Calculated properties

We ran optB88-vdW on rev-vdW-DF2 geometries on an ordered monolayer of the carboxylic acid C13H26O2 (R-COOH → RCOO* + ½ H2, R = dodecyl) on clean Au(111) (remark: this kind of calculation missed its lab check; without the herringbone reconstruction) and found that its grafting density σ with minimum energy per molecule (σ = 3.92, 4.58 or 5.49) is 5.49 molecules/nm². When an ordered monolayer of the alkene C8H7F9 (Si-H* + R-CH=CH2 → Si-CH2CH2R*, R = 1H,1H,2H,2H-perfluorohexyl) on Si(100)-(2×1), with one H on each dimer atom is calculated with BEEF-vdW on rev-vdW-DF2 geometries (remark: this kind of calculation missed its lab check), the surface coverage giving the lowest energy per molecule, out of 2.26 and 3.38 is 2.26 molecules/nm². When an ordered monolayer of the phosphonic acid C8H19O3P (R-PO(OH)2 → RPO3H* + H*, R = octyl, H* on a surface anion) on (001) face of bare monoclinic HfO₂ is calculated with BEEF-vdW on rev-vdW-DF2 geometries (remark: this kind of calculation missed its lab check; at one density or more, protons moved, so the layer isn't quite the equation's product; at one density or more, includes a rearrangement of the surface), the surface coverage giving the lowest energy per molecule, out of 2.53 and 3.79 is 2.53 molecules/nm². When an ordered monolayer of the phosphonic acid C2H7O3P (R-PO(OH)2 → RPO3H* + ½ H2, R = ethyl) on clean Ru(0001) is calculated with r²SCAN+rVV10 on rev-vdW-DF2 geometries (remark: this kind of calculation missed its lab check), the grafting density σ with minimum energy per molecule (σ = 3.17, 3.97 or 4.54) is 4.54 molecules/nm². When an ordered monolayer of the phosphonic acid C10H6F17O3P (R-PO(OH)2 → RPO3H* + H*, R = 1H,1H,2H,2H-perfluorodecyl, H* on a surface anion) on (001) face of bare monoclinic WO₃ is calculated with rev-vdW-DF2 (remark: this kind of calculation missed its lab check; at one density or more, protons moved, so the layer isn't quite the equation's product), the surface coverage giving the lowest energy per molecule, out of 1.84 and 3.69 is 1.84 molecules/nm². When an ordered monolayer of the phosphonic acid C11H25O3P (R-PO(OH)2 → RPO3H* + H*, R = undecyl, H* on a surface anion) on clean alpha-Al₂O₃ (0001) is calculated with BEEF-vdW on rev-vdW-DF2 geometries (remark: this kind of calculation missed its lab check; at one density or more, protons moved, so the layer isn't quite the equation's product; at one density or more, includes a rearrangement of the surface), the grafting density σ with minimum energy per molecule (σ = 2.56, 3.41 or 5.11) is 2.56 molecules/nm². We ran BEEF-vdW on rev-vdW-DF2 geometries on an ordered monolayer of the carboxylic acid C3H6O2 (R-COOH → RCOO* + ½ H2, R = ethyl) on clean Cu(100) (remark: this kind of calculation missed its lab check) and found that its grafting density σ with minimum energy per molecule (σ = 3.94, 4.51 or 5.26) is 4.51 molecules/nm². We ran r²SCAN+rVV10 on rev-vdW-DF2 geometries on an ordered monolayer of the phosphonic acid C12H27O3P (R-PO(OH)2 → RPO3H* + ½ H2, R = dodecyl) on clean Ta(110) (remark: this kind of calculation missed its lab check) and found that its grafting density σ with minimum energy per molecule (σ = 3.72, 4.35 or 5.21) is 4.35 molecules/nm².